Calculations on a Cl atom occupying a S lattice site (ClS) (site 5 of 5) in ordered MoS$_{1.25}$Se$_{0.75}$ (Pm) (x_Cl = 10%) with DFT-LDA yield a theoretical largest energy gap near the Fermi level of 0.530 eV and a theoretical E$_{LUMO}$ − E$_{HOMO}$ of 0.000 eV. With GGA-PBE, we obtain for the (101) surface plane of tetragonal YBa$_{2}$Cu$_{3}$O$_{6}$ (P4/mmm) (11.1 Å thick) a work function of 3.75 eV. Calculations on the (11-20) surface plane of MgBe$_{2}$As$_{2}$ (P-3m1) (11.3 Å thick) with PET-OMAD-S (machine-learned potential) yield a γ$_{surf}$ of 0.83 J/m^2. With r²SCAN+D3(BJ), we obtain for ordered WS$_{1.5}$Te$_{0.5}$ (Pmc2$_{1}$) a volume per atom of 20.0 Å3/atom.